{"formula": "SrMgZn2Ge2", "sg": "P-3m1", "xc": "r2SCAN", "formation energy [eV/atom]": -0.38}